Computed values

compound  case  functional  remark  result
hydrogen-terminated Si(110) surface  reaction Ga(CH3)3(g) + H* → Ga(CH3)2* + CH4(g) (exchange with a surface group; the two bonds swap partners) at a surface Si atom, 1.25 nm² surface cell  transition-state theory on r2SCAN+rVV10  not checked against measurements  log10(r/s⁻¹) per free site from the gas at 1 Torr and 400 °C -6.5; log10(r/s⁻¹) per free site from the gas at 1 Torr and 600 °C -4.9; log10(r/s⁻¹) per free site from the gas at 1 Torr and 800 °C -3.8; log10(r/s⁻¹) per free site from the gas at 1 Torr and 1000 °C -3.1; log10 of the rate constant (s⁻¹) for reaction from the adsorbed state at 400 °C 2.7; log10 of the rate constant (s⁻¹) for reaction from the adsorbed state at 600 °C 4.8
a-SiO2 with free OH at 1.4 per nm²  ligand transfer O* + PCl3 → O-PCl2* + Cl*, which hands Cl to a top Si atom (originally bonded to 4 O), surface unit cell of 1.45 nm²  transition-state theory on ωB97M-V//r2SCAN+rVV10  not checked against measurements; one patch of a glass that a learned potential made; the site is in a strained three-membered ring; the surface is metastable, as it has a lower form  log10(rate/s⁻¹) per free site, from the gas at 1 Torr and 150 °C -12.8; log10(rate/s⁻¹) per free site, from the gas at 1 Torr and 250 °C -10.2; log10(rate/s⁻¹) per free site, from the gas at 1 Torr and 350 °C -8.5; log10 of the rate constant (s⁻¹) from the adsorbed state at 150 °C -7.2; log10 of the rate constant (s⁻¹) from the adsorbed state at 250 °C -3.6; log10 of the rate constant (s⁻¹) from the adsorbed state at 350 °C -1.2
β-Si3N4 (0001) surface with NH2 and NH densities of 6.0 and 6.0 nm⁻², respectively  reaction N-H* + SiMe3Cl → N-SiMe2Cl* + CH4 (first ligand exchange), surface cell area 1.50 nm²  transition-state theory on rev-vdW-DF2//r2SCAN+rVV10  r2SCAN+rVV10 missed its lab check on barriers; a higher saddle may lie on the way  log10(rate/s⁻¹) per free site from the gas at 1 Torr, 100 °C -24.7; log10(rate/s⁻¹) per free site from the gas at 1 Torr, 200 °C -19.6; log10(rate/s⁻¹) per free site from the gas at 1 Torr, 300 °C -16.3; log10(rate/s⁻¹) per free site from the gas at 1 Torr, 400 °C -13.9; log10 of the rate constant in s⁻¹ from the adsorbed state at 100 °C -17.8; log10 of the rate constant in s⁻¹ from the adsorbed state at 200 °C -11.8
MoO3(010) (α phase, bare surface)  ligand transfer O* + CF4 → O-CF3* + F*, which hands F to a top Mo atom (originally bonded to 6 O), surface unit cell of 1.29 nm²  transition-state theory on HSE06-D3(BJ)//r2SCAN+rVV10  not checked against measurements; the slab may be too thin  log10(rate/s⁻¹) per free site, from the gas at 1 Torr and 150 °C -39.7; log10(rate/s⁻¹) per free site, from the gas at 1 Torr and 250 °C -31.6; log10(rate/s⁻¹) per free site, from the gas at 1 Torr and 350 °C -26.2
H-precovered GaN(0001), reaction site excepted  reaction Ga(CH3)3(g) + NH2* → NH(Ga(CH3)2)* + CH4(g) (exchange with a surface group; the two bonds swap partners) at a surface Ga atom, 75% H coverage of the top-layer atoms, H bonded to a neighbouring Ga, lateral cell area 1.05 nm²  transition-state theory on rev-vdW-DF2//r2SCAN+rVV10  not checked against measurements; other bonds change too; the surface rearranged as it relaxed  log10(rate/s⁻¹) per free site from the gas at 1 Torr, 700 °C -2.3; log10(rate/s⁻¹) per free site from the gas at 1 Torr, 900 °C -1.8; log10(rate/s⁻¹) per free site from the gas at 1 Torr, 1100 °C -1.4
vicinal 4H-SiC(000-1) surface with bilayer steps and H termination  reaction SiH2(g) + H* → SiH3* (insertion in a surface bond) at a surface Si atom at a step's edge, surface cell area 2.62 nm²  transition-state theory on RPBE//r2SCAN+rVV10  not checked against measurements; a structure isn't fully relaxed  log10(rate/s⁻¹) per free site from the gas at 1 Torr, 1100 °C 3.7; log10(rate/s⁻¹) per free site from the gas at 1 Torr, 1350 °C 3.7; log10(rate/s⁻¹) per free site from the gas at 1 Torr, 1600 °C 3.6
Cl-covered Si(001)-2×1, with one Ge atom just under the site  reaction H2(g) + Cl* → H* + HCl(g) (exchange with a surface group; the two bonds swap partners) at a surface Si atom, 2.36 nm² cell  transition-state theory on rev-vdW-DF2//r2SCAN+rVV10  not checked against measurements  log10(rate/s⁻¹) per free site from the gas at 1 Torr, 400 °C -10.4; log10(rate/s⁻¹) per free site from the gas at 1 Torr, 600 °C -7.0; log10(rate/s⁻¹) per free site from the gas at 1 Torr, 800 °C -4.9; log10(rate/s⁻¹) per free site from the gas at 1 Torr, 1000 °C -3.4
H/Ge(001)-(2×1)  reaction SiH4(g) + H* → SiH3* + H2(g) (exchange with a surface group; the molecule's Si atom gives one of its own H atoms to the leaving group, and takes the surface's) at a surface Ge atom, surface cell area 2.56 nm²  transition-state theory on ωB97M-V//r2SCAN+rVV10  not checked against measurements  log10(rate/s⁻¹) per free site from the gas at 1 Torr, 300 °C -14.7; log10(rate/s⁻¹) per free site from the gas at 1 Torr, 400 °C -11.7; log10(rate/s⁻¹) per free site from the gas at 1 Torr, 500 °C -9.4; log10 of the rate constant in s⁻¹ from the adsorbed state at 300 °C -7.9; log10 of the rate constant in s⁻¹ from the adsorbed state at 400 °C -4.6; log10 of the rate constant in s⁻¹ from the adsorbed state at 500 °C -2.2
am-HfO2 with 6.7 F per nm² of surface  ligand transfer F* + BCl3 → Cl* + BFCl2, which hands Cl to a top Hf atom (originally bonded to 5 F and 1 O), surface unit cell of 1.19 nm²  transition-state theory on r2SCAN+rVV10  this method missed its lab check on barriers; a higher saddle may lie on the way; a lower path may exist; much of the barrier may be the way back from a partly reacted state; one patch of a glass that a learned potential made; the barrier may be largely the molecule's release from another site; the surface is metastable, as it has a lower form  log10(rate/s⁻¹) per free site, from the gas at 1 Torr and 250 °C 2.1; log10(rate/s⁻¹) per free site, from the gas at 1 Torr and 350 °C 2.0; log10 of the rate constant (s⁻¹) from the adsorbed state at 150 °C -0.7; log10 of the rate constant (s⁻¹) from the adsorbed state at 250 °C 2.1; log10 of the rate constant (s⁻¹) from the adsorbed state at 350 °C 4.0
hydroxylated anatase TiO2(001) with 4.7 μ1-OH per nm²  etch step HBr(g) → Br (on 1 Ti) + H (on 1 O) (HBr splitting its H-Br bond, starting over Ti and O), surface unit cell of 1.28 nm²  transition-state theory on r2SCAN+rVV10  not checked against measurements  log10(rate/s⁻¹) per free site, from the gas at 1 Torr and 250 °C 4.3; log10(rate/s⁻¹) per free site, from the gas at 1 Torr and 600 °C 3.8; log10 of the rate constant (s⁻¹) from the adsorbed state at 25 °C 10.7; log10 of the rate constant (s⁻¹) from the adsorbed state at 250 °C 11.3; log10 of the rate constant (s⁻¹) from the adsorbed state at 600 °C 11.6
clean Ir(111)  etch step CF4(g) → CF3 (on 1 Ir) + F (on 1 Ir) (CF4 breaking its C-F bond), surface unit cell of 1.02 nm²  transition-state theory on RPBE//r2SCAN+rVV10  not checked against measurements  log10(rate/s⁻¹) per free site, from the gas at 1 Torr and 25 °C -36.1; log10(rate/s⁻¹) per free site, from the gas at 1 Torr and 250 °C -18.7; log10(rate/s⁻¹) per free site, from the gas at 1 Torr and 600 °C -9.1
clean InP(001)-2×4 with mixed dimers  reaction CBr4(g) → CBr3* + Br* (dissociative adsorption; CBr3 goes to the In atom and Br to the P atom) at the two atoms of one dimer (bare In and bare P), 2.77 nm² cell  transition-state theory on rev-vdW-DF2//r2SCAN+rVV10  r2SCAN+rVV10 missed its lab check on barriers  log10(rate/s⁻¹) per free site from the gas at 1 Torr, 400 °C 1.2; log10(rate/s⁻¹) per free site from the gas at 1 Torr, 550 °C 1.3; log10(rate/s⁻¹) per free site from the gas at 1 Torr, 700 °C 1.3; log10 of the rate constant in s⁻¹ from the adsorbed state at 400 °C 8.0; log10 of the rate constant in s⁻¹ from the adsorbed state at 550 °C 8.8; log10 of the rate constant in s⁻¹ from the adsorbed state at 700 °C 9.3